DFT results

## Pt1 Se4 V1 (space group C2/m, no. 12)
HSE results
net magnetic moment μ: 0.22 μB/atom

## Co3 Y1 (space group R-3m, no. 166)
DFT-LDA results
net magnetic moment μ: 0.81 μB/atom
lab value: saturation moment per atom 0.38 μB (crystalline, average Co moment)

## Cu2 Ti1 (space group Cmcm, no. 63)
DFT-LDA results
net magnetic moment μ: 0.23 μB/atom

## Co8 Pt1 (space group I4/mmm, no. 139), in the Co₈Ni lattice
HSE12s results
remark: doubtful: it relaxed to a cell whose proportions differ from the given one's by over 8%
net magnetic moment μ: 1.87 μB/atom

## Mn1 Sn1 Te4 Tl2 (space group I-42m, no. 121), -1% equibiaxial strain in (001)
GGA-PBEsol results
net magnetic moment μ: 0.00 μB/atom

## FeCoPt4Ni4 (space group P4mm)
r2SCAN+rVV10 results
net magnetic moment μ: 1.01 μB/atom

## Al1 Mn1 O8 Sb2 (space group Cmmm, no. 65), in the CrMnSb₂O₈ lattice
HSE results
net magnetic moment μ: 0.33 μB/atom

## Ge1 Ni1 Ti1 (space group P-6m2, no. 187), in the TiIrGe lattice
HSE results
remark: doubtful
net magnetic moment μ: 0.07 μB/atom

## Re1 S4 Sn1 (space group P2/m, no. 10), in the SnReSe₄ lattice
rev-vdW-DF2 results
net magnetic moment μ: 0.15 μB/atom

## Ga1 Mn2 Ta1 (space group P4/mmm, no. 123), +1.2% equibiaxial strain in (001)
PBEsol+SOC results
net magnetic moment μ: 0.51 μB/atom

## FePt2 (space group I41/amd), spins alternating (110) planes
GGA-PBEsol results
net magnetic moment μ: 0.00 μB/atom

## MnAgIn2Te4 (space group I-42m)
r²SCAN results
net magnetic moment μ: 0.54 μB/atom